Compound & Case & Functional & Remark & Lower bound on log10(r$_{uptake}$ on W(110) / r$_{uptake}$ on Si$_3$N$_4$) at 250 °C & Lower bound on log10(r$_{uptake}$ on W(110) / r$_{uptake}$ on Si$_3$N$_4$) at 400 °C & Lower bound on log10(r$_{uptake}$ on W(110) / r$_{uptake}$ on Si$_3$N$_4$) at 550 °C & Upper limit of the common logarithm of the uptake rate on W(110) divided by that on Si$_3$N$_4$, 250 °C & Upper limit of the common logarithm of the uptake rate on W(110) divided by that on Si$_3$N$_4$, 400 °C & Upper limit of the common logarithm of the uptake rate on W(110) divided by that on Si$_3$N$_4$, 550 °C \\
\hline
bare W(110) versus amorphous Si$_3$N$_4$ with 4.3 NH$_2$ and 4.3 NH per nm² & initial uptake of MoCl5 after the inhibitor 1-hexyne (100 Pa; a full layer wherever it stays), precursor pressure of 10 Pa & transition-state theory on r²SCAN+rVV10 (no better than guessing on published processes) & this method missed its lab check on sticking probabilities; first steps on ideal surfaces, not a film's selectivity; one patch of a glass that a learned potential made; the limits are for a further step that takes 1 s or no time; the slab has a lower form; this approach missed its lab check on selectivity; uptake on Si3N4 may be too high; uptake on W(110) is rough & -17.4 & -17.4 & -17.0 & -10.4 & -9.3 & -8.0 \\